Simulation summary

Crystal  Space group  Case  Theory  Remark  Result
SbOF₃  P-1  -  rev-vdW-DF2  -  net magnetic moment μ 0.00 Bohr magnetons per atom
PbTi2O5  Pmmn  -  r2SCAN, averaged at 300 K  -  ⟨mh*⟩ 1.81 mₑ
Ba2NbO2F4  I4/mmm  -  PBEsol  -  density 5.99 g cm⁻³; D(EF) 0.22 per eV per atom
Li5TiP3  Imm2  -  r2SCAN+rVV10 with independent particles and HSE06's gap, where absorption reaches 1 per μm  by direct transitions alone, 0.48 eV above the indirect gap  photon energy at which the absorption coefficient reaches 1 μm⁻¹ 2.35 eV
NiYSi  I4₁md  wavelength: 633, thickness: 10  PBEsol  -  smallest principal value of ħω_p 3.96 eV; principal plasma energy ratio ħω_p,mid/ħω_p,max 1; power reflection coefficient at 633 nm 62 %; negative of the ratio of the real to the imaginary part of the permittivity at 633 nm 0.58; CIE L* 80; a* (redness/greenness) -3
ReTcZn  P-3m1  -  r2SCAN  -  volume 14.4 Å^3/atom
TlSbSeS  F-43m  -  PBE  -  E_f -0.32 eV per atom
KICl₄  I4/mcm  -  r2SCAN, of the electrons alone, at long wavelengths  -  optical birefringence 0.221; RI 1.859
AlBe₂AsSe₂  Imm2  -  r2SCAN+rVV10  -  density 4.05 g cm⁻³; formation energy ΔEcp relative to the most competing phases 63 meV atom⁻¹; cohesion energy 4.10 eV per atom
Bi₂Ag₂Sr  P4/nmm  -  r2SCAN  -  E_f -0.38 eV per atom
Cs2W2O7  R-3m  -  HSE06  -  calculated smallest direct gap 6.02 eV
CsCl-type TlMg  -  -  linear response in PBEsol  -  electron-phonon coupling constant λ 0.71